Within DFT-HSE06, Sc_Ta (site 2 of 3) in trigonal ZrTaC2 [#156] (substituted fraction x = 1/9) is found to have a N(E) within ~0.4 eV of EF of 0.206 states/eV per atom.